Calculated properties

At the r²SCAN level, NaThAu₂Ge₂ (sodium thorium gold germanide) in P3̄m1 shows an E_f of -0.55 eV/atom.